compound & system & theory & remark & potential energy change ΔE$_{pot}$ from the resting slab and far-off projectile [eV] \\
\hline
dimerized Si(100) (2×1) with a single Br chemisorbed on every dimer atom & one impact of a neutral 25 eV Ar atom, incident along the normal, aimed at a point 0.1 Å from the highest atom, which is Br, on a line that passes 0.10 Å from Br 2.1 Å above the top and 0.70 Å from Si at the top, slab at 0 K, at the moment of the greatest force on the projectile & RPBE on r2SCAN geometries & not checked against measurements; one trajectory, not a mean & 17.96 \\
clean Pt(111) surface & one impact of a neutral 6.8 eV Xe atom, at peak projectile force in an impact at 30° to the surface normal on a slab at 0 K, incoming line at perpendicular distances of 1.24 and 1.32 Å from two uppermost Pt atoms & RPBE on r2SCAN geometries & not checked against measurements; one trajectory, not a mean & 4.04 \\
clean W(100) surface & one impact of a neutral 25 eV He atom, incident along the normal, on a line that passes 1.65 Å from W at the top and 1.80 Å from W at the top, slab at 0 K, at the moment of the greatest force on the projectile & PBEsol on r2SCAN geometries & not checked against measurements; one trajectory, not a mean & 21.08 \\
(0001) graphite surface & one impact of a neutral 42 eV Ar atom, incident along the normal, aimed at a point 0.1 Å from the middle of the widest gap between the top atoms, on a line that passes 1.32 Å from C at the top and 1.36 Å from C at the top, slab at 0 K, at the moment of the greatest force on the projectile & r2SCAN & not checked against measurements; one trajectory, not a mean & 21.24 \\